compound & case & method & length of lattice vector a [angstrom] & lattice parameter b [angstrom] & average nearest-neighbor distance [angstrom] & vertical height h between the lowest and highest atoms [angstrom] \\
\hline
Br2 Co1 Cr1 S2 & 2D sheet & PBEsol & 3.411 & 4.510 & 2.320 & 5.491 \\